Calculated properties

Formula & Space group & Method & Result \\
\hline
AgIn4Ga5 & C2, monoclinic & DFT-HSE06 & computed energy band gap 0.00 eV \\
CrB-type MnB & - & DFT-r2SCAN & absorption cross section per unit volume of a small sphere in water from 400 to 700 nm 13 μm²/μm³; absorption cross section per unit volume of a small sphere in water from 700 to 1350 nm 5.2 μm²/μm³ \\
half-Heusler HfPdSn & - & DFT-r2SCAN & per-atom electron population of the occupied Hf(5d) states 2.9; hafnium 5d band centre (filled states only, valence band top at zero) -2.36 eV; per-atom electron population of the occupied Pd(4d) states 9.1; palladium 4d band centre (filled states only, valence band top at zero) -4.18 eV; per-atom electron population of the occupied Sn(5s) states 1.3; tin 5s band centre (filled states only, valence band top at zero) -7.81 eV \\
La7ScAl8O24 & Pm-3m, cubic & DFT-r2SCAN & average electron effective mass 1.90 m_e \\